Compound & Space group & System & Functional & Remark & e²qQ/h for ¹⁷O [MHz] & Atomic spin population (Voronoi partitioning) [electrons] \\
\hline
theta-alumina & - & N$_{O}$ center, charge 0, spin 1/2, on the O site with 3 Al at a mean 1.79 Å, about Cs symmetry, nucleus: O with 3 Al at 1.76 to 1.88 Å, 2.61 Å from the atom with the most spin & r²SCAN on HSE06 geometries & - & 2.89 & 0.061 \\
IGZO & P2/m, no. 10 & (F$_{i}$–F$_{i}$) defect complex, Ga and Zn ordered in rows, charge -1, spin 1/2, about Cs symmetry, nucleus: O with 2 Ga at 1.91 Å and 1 Zn at 2.24 Å, part of the defect and with the most spin & r²SCAN on HSE06 geometries & this charge is never the stable one & -12.1 & 0.711 \\
monoclinic HfO2 & P21/c & interstitial Fe, charge -1, spin 1/2, about C1 symmetry, nucleus: O with 4 Hf at 2.18 to 2.26 Å and 1 Fe at 2.20 Å, 2.2 Å from the atom with the most spin & r²SCAN on HSE06 geometries & - & -1.18 & 0.030 \\
low quartz (silica) & - & (As$_{Si}$–C$_{Si}$) defect complex, charge 0, spin 1/2, about C1 symmetry, nucleus: O with 1 C at 1.39 Å and 1 Si at 1.66 Å, 3.94 Å from the atom with the most spin & r²SCAN on HSE06 geometries & this charge is never the stable one & -9.66 & 0.040 \\
anatase TiO2 & I41/amd & vacancy of Ti, charge -3, spin 1/2, about C2v symmetry, nucleus: O with 2 Ti at 1.98 Å, with the most spin & r²SCAN on HSE06 geometries & this charge is never the stable one & -13.9 & 0.839 \\
baddeleyite (zirconia) & - & O$_{i}$ center, charge +1, spin 1/2, about C1 symmetry, nucleus: O with 1 O at 1.36 Å and 3 Zr at 2.20 to 2.38 Å, 1.36 Å from the atom with the most spin & r²SCAN on HSE06 geometries & this charge is never the stable one & -15.3 & 0.171 \\
HZO & Pc, no. 7 & (V$_{O}$–V$_{Zr}$) defect complex, polar orthorhombic phase, Hf and Zr in alternate (001) planes, charge -3, spin 1/2, on the O site with 1 Hf and 2 Zr at a mean 2.11 Å, about C1 symmetry, nucleus: O with 2 Hf at 2.13 to 2.22 Å and 2 Zr at 2.13 to 2.26 Å, 5.59 Å from the atom with the most spin & r²SCAN on HSE06 geometries & - & -1.44 & 0.011 \\
bixbyite indium oxide & Ia-3, no. 206 & Cu$_{In}$ center, charge -1, spin 1/2, on the In site with 6 O at a mean 2.19 Å, about C2 symmetry, nucleus: O with 1 Cu at 1.99 Å and 3 In at 2.18 to 2.21 Å, 1.99 Å from the atom with the most spin, mean of 2 alike & r²SCAN on HSE06 geometries & - & 1.82 & 0.087 \\
zinc oxide & - & N$_{O}$ center, charge +2, spin 1/2, about Cs symmetry, nucleus: O with 4 Zn at 1.96 to 1.99 Å, 3.28 Å from the atom with the most spin, mean of 2 alike & r²SCAN on HSE06 geometries & this charge is never the stable one & -0.71 & 0.021 \\
silicon & - & (In$_{Si}$–O$_{i}$) defect complex, charge 0, spin 1/2, about Cs symmetry, nucleus: O with 2 Si at 1.62 to 1.64 Å, part of the defect, 1.62 Å from the atom with the most spin & r²SCAN on HSE06 geometries & - & -4.92 & 0.049 \\